compound & method & remark & d$_{min}$(Br–Mo), adsorbate Br to surface Mo [angstrom] & d$_{min}$(Si–Mo), adsorbate Si to surface Mo [angstrom] & shortest Si(adsorbate)–Si(surface) bond length [angstrom] & largest Br-Si bond length inside the adsorbate [angstrom] & r(Si–H) within the adsorbate [angstrom] \\
\hline
SiHBr$_2$* on tetragonal MoSi$_2$(110) (Mo/Si termination) & rev-vdW-DF2 & some starts fell apart, so it may be short-lived & 2.76 & 2.48 & 2.76 & 2.56 & 1.51 \\